## Ag1 Y3 Zn2 in P4/mmm
r2SCAN+SOC results
atomic volume: 23.0 Å3/atom